DFT results

MgReN3 in Cc
functional: DFT-r2SCAN
formation enthalpy: -0.32 eV per atom